WAs2 [C2/m, monoclinic], substitutional scandium on the tungsten site (Sc_W), 1 in 12 | PET-OMat-S (machine-learned potential) | ΔE_sub: -1.91 eV
Sn7Nb10 [P-31m, trigonal], neutral interstitial oxygen atom (O_i), 34-atom cell | HSE | density of electronic states g(E) within roughly 0.4 eV on either side of the Fermi level: 0.490 states/eV per atom
Zn3CoMg2 [R-3m, rhombohedral], neutral cobalt antisite on the zinc site (Co_Zn), 24-atom cell | r²SCAN | density of electronic states g(E) within roughly 0.4 eV on either side of the Fermi level: 0.528 states/eV per atom | degree of spin polarisation around E_F: -26.90 % | total spin magnetic moment of the cell: 5.148 μ_B | maximum spin magnetic moment on a single atom: 1.535 μ_B
Cs2TeO2F4 [C2/m], (010) surface, 12.5 Å film | GGA-PBEsol | VBM depth below vacuum: 6.17 eV
Fe2C, (010) film, about 10 Å thick, with Ni for the outermost Fe | HSE | density of electronic states g(E) within roughly 0.2 eV on either side of the Fermi level: 0.201 states/eV per atom | degree of spin polarisation around E_F: -10.55 % | maximum spin magnetic moment on a single atom: 2.817 μ_B
(001) AlCu2 surface [Cmcm, orthorhombic], 8.5 Å film | GGA-PBEsol | specific surface energy: 1.36 J m⁻²
Co5Ag3 [Cmmm] | PET-OMat-S (machine-learned potential) | incompressibility: 140 GPa
(110) NiRh2Ge surface [Fm-3m, cubic], 4.2 Å film | r²SCAN | specific surface energy: 1.67 J m⁻²
SnWS2Te2 [Cm, monoclinic], sheet, 3 layers | optB88-vdW | density of electronic states g(E) within roughly 0.2 eV on either side of the Fermi level: 0.389 states/eV per atom
Hf2Zr5TiC4N4 [C2/m] | GGA-PBEsol | enthalpy of formation: -1.44 eV per atom
Zn2CuPd6 [Fmmm, orthorhombic], neutral interstitial hydrogen atom (H_i), 27-atom cell | HSE12s | density of electronic states g(E) within roughly 0.4 eV on either side of the Fermi level: 0.246 states/eV per atom
VHfBr6 [P-31m, trigonal], neutral interstitial lithium atom (Li_i), 24-atom cell | rev-vdW-DF2 | calculated energy of the lowest unoccupied state relative to the highest occupied state: 0.000 eV